Calculated properties

Calculations on Ti2FeIn (P4/mmm) with r²SCAN yield a worst-axis ρ_0λ of 25.8 ×10⁻¹⁶ Ω m².